DFT (PBEsol) gives In2Ga2AlAs5 [R3m] a formation enthalpy of -0.26 eV atom⁻¹.
DFT (PBE) predicts that IrNiSi4 [C2/m] has a formation enthalpy of -0.46 eV atom⁻¹.
DFT-LDA gives Ga2AlAsSb2 [P3m1] a formation enthalpy of -0.20 eV atom⁻¹.
DFT (PBE) gives ErNi6Ge4 [P-6m2] a formation enthalpy of -0.48 eV atom⁻¹.
PET-OMat-S (machine-learned potential) predicts that Chevrel-phase Mo6PbS8 has a formation enthalpy of -0.70 eV atom⁻¹.
DFT (PBE) predicts that Y2Sc4AlN7 [R3m] has a formation enthalpy of -1.67 eV atom⁻¹.
DFT-LDA predicts that ordered GaSe0.75S0.25 [P3m1] has a formation enthalpy of -0.61 eV atom⁻¹.
rSCAN gives ZrAgGe [I4/mmm] (remark: doubtful: it includes the strain energy of another functional's geometry) a formation enthalpy of -0.53 eV atom⁻¹.
DFT (PBEsol) predicts that Y6WO12 [R-3] (remark: doubtful: it includes the strain energy of another functional's geometry) has a formation enthalpy of -3.46 eV atom⁻¹. As measured, it has a formation enthalpy of -6694 kJ/mol.
DFT (PBE) gives InGa2As2P [P3m1] a formation enthalpy of -0.31 eV atom⁻¹.
SevenNet-0 (machine-learned potential) predicts that AgCuSn2 [P-3m1] has a formation enthalpy of -0.02 eV atom⁻¹.
PBE+D3(BJ) predicts that ordered NbSe0.25Te1.75 [Pm] has a formation enthalpy of -0.46 eV atom⁻¹.